Computed values

gaseous NiCpF, name: (cyclopentadienyl)fluoronickel by CCSD(T)//ωB97X-D3(BJ) (remark: not checked against measurements) => vertical IP 8.99 eV, adiabatic ionization energy 8.71 eV, E(neutral) − E(anion) with both at the neutral equilibrium geometry 1.11 eV, adiabatic electron affinity (EA_a) 1.22 eV, anion vertical detachment energy 1.98 eV